Simulation summary

SrRhGeSi2 in I4mm, substitutional arsenic on the silicon site, 1 in 10
functional: PET-MAD-S 1.6 (machine-learned potential)
substitution energy E_sub: -0.20 eV

wurtzite CdTe in P6_3mc, substitutional iridium on the cadmium site, 1 in 18
functional: r²SCAN
a-axis length: 4.611 Å
unit-cell edge length c: 7.567 Å
average distance from the impurity site to the 4 nearest atoms: 2.643 Å
volumetric strain based on volume per atom: -1.274 %

ilmenite LiNbO3, substitutional tantalum on the lithium site, 1 in 8
functional: SevenNet-0 (machine-learned potential)
substitution energy E_sub: 1.10 eV

IrAlF6 in R-3
functional: GGA-PBEsol
average volume per atom: 11.4 Å^3/atom

YPt2Si in Pnma, (100) facet, 7.3 Å film
functional: HSE
work function Φ: 4.84 eV

Sc3Ga5N8 in I-4m2
functional: LAK
onset of the high-absorption region (α ≥ 10/μm): 4.218 eV
reflectance at 589 nm: 17.75 %
n(589 nm): 2.456
extinction coefficient k at 589 nm: 0.000
n(193 nm): 2.564
extinction coefficient k at 193 nm: 1.813

Ba2Ag2CoO2Se2 in I4/mmm, (100) facet, 8.1 Å film
functional: LDA
remark: doubtful: it includes the strain energy of another functional's geometry
E_surf: 0.99 J m⁻²

Mg2TeO5 in C2/c, neutral vacancy on the tellurium sublattice, 48-atom cell, from the pure elements
functional: TM
remark: doubtful: it includes the strain energy of another functional's geometry
energy of formation: 12.52 eV

Sc3HfCu2 in P4mm, (110) facet, 6.7 Å film
functional: r²SCAN
magnetization M: 0.10 Bohr magnetons per atom

WReS4 in Pmmn
functional: vdW-DF3-opt2
average volume per atom: 17.6 Å^3/atom

MgMoN2 in P63/mmc, Cd substituting for Mg, 1 in 8
functional: GW (G₀W₀@r²SCAN)
computed largest energy gap near the Fermi level: 1.255 eV
computed ε(lowest unoccupied) − ε(highest occupied): 1.255 eV

Cd3Zn2S2Se3 in Cm
functional: r²SCAN
a-axis length: 7.126 Å
cell length b: 4.114 Å
unit-cell edge length c: 17.18 Å

ScGaO3 in P6_3cm
functional: GGA-PBEsol
formation energy: -2.82 eV atom⁻¹

WCr2 in Fd-3m, neutral Cr vacancy, 24-atom cell
functional: AM05
N(E) within ~0.4 eV of EF: 1.164 states/eV per atom

MgZrPtPd in F-43m, (110) surface, 9.2 Å film
functional: HSE
remark: doubtful
N(E) within ~0.2 eV of EF: 0.513 states/eV per atom

Ni2SeTe2 in P-1
functional: BLYP
computed band gap: 0.00 eV

V4GeSiN2 in P-6m2
functional: PBEsol+DMFT
largest screened d-shell local moment in the paramagnetic phase: 0.294 μ_B
largest unscreened (instantaneous) d-shell local moment: 1.843 μ_B
mass enhancement m*/m: 1.319

In3Ga5Sb8 in Pmm2
functional: LDA
computed ε(lowest unoccupied) − ε(highest occupied): 0.041 eV

RbAlPH in P6_3mc
functional: HSE
a-axis length: 3.969 Å
unit-cell edge length c: 12.77 Å
theoretical density: 2.753 g/cm^3
average distance from each atom to its closest neighbor: 2.107 Å
shortest nearest-neighbor distance: 1.660 Å

ZrTiI4 in Cm
functional: r²SCAN+D3(BJ)
a-axis length: 15.03 Å
cell length b: 3.744 Å
unit-cell edge length c: 6.761 Å
theoretical density: 5.758 g/cm^3
average distance from each atom to its closest neighbor: 2.856 Å
lattice parameter β (conventional cell): 101.4 deg

ε-InSe, substitutional rhodium on the selenium site (site 1 of 2), 1 in 16
functional: vdW-DF-C09
remark: doubtful
total spin magnetic moment of the cell: 0.447 μ_B
maximum atom-resolved spin moment: 0.042 μ_B

Ba4Ga in I4/m, (001) surface, 12.5 Å film
functional: r²SCAN
average distance from each atom to its closest neighbor: 3.406 Å
vertical distance between the film's topmost and bottommost nuclei: 10.60 Å
shortest nearest-neighbor distance: 3.328 Å

VCoSi in Pnma
functional: r²SCAN
N(E) within ~0.4 eV of EF: 0.623 states/eV per atom

CaRhAl5 in P4/mmm, substitutional cadmium on the aluminum site (12-fold site), 1 in 20
functional: rev-vdW-DF2
remark: doubtful: it includes the strain energy of another functional's geometry
substitution energy E_sub: 0.29 eV